Calculated properties

compound  symmetry  case  method  remark  result
Ag3ZnIn3  P6_3/mmc  Zn-site Li, 1/4 substitution  PBEsol  doubtful  DOS within ~0.4 eV of EF 0.321 states/eV per atom
Sc8Te5S3Se2  P1  -  MACE-MPA-0 (machine-learned potential)  -  bulk modulus B 49 GPa
Pd2Te3  R-3c  -  HSE12s  -  DOS within ~0.4 eV of EF 0.446 states/eV per atom
Sc2S3 (scandium(III) sulfide)  R-3c  (10-10) surface plane, t_film = 7.4 Å  r²SCAN  -  IP 6.60 eV
Mg3TiRh4(11-20) surface  R-3m  t_film = 10.9 Å  BEEF-vdW  -  workfunction 4.39 eV
LaZn3Al(100) surface  I4mm  t_film = 8.6 Å  MS0  -  DOS within ~0.2 eV of EF 0.540 states/eV per atom
La5PtZn4(110) surface  P4/mmm  t_film = 10.4 Å  HSE06  -  workfunction 2.88 eV
KSrSb(10-10) surface  P6_3/mmc  t_film = 5.0 Å  r²SCAN  -  workfunction 3.30 eV